compound, space group, functional, formation energy [eV/atom]
Ac2Cu2O5, C2/m, r2SCAN+U, -2.40